Q: What does r2SCAN+rVV10 give for SnScSbS5 (No. 11)?
A: The V/N is 24.8 Å³ per atom.

Q: What does DFT (PBEsol) give for Ni2Fe4Y3Ge6 (No. 139)?
A: The V/N is 15.6 Å³ per atom.

Q: What does DFT (r2SCAN) give for CaMn3O4 (I-42m)?
A: The V/N is 13.8 Å³ per atom.

Task: estimate the DFT (r2SCAN) result for NaCuMn2Se3 (Cmcm).
Answer: V/N 22.2 Å³ per atom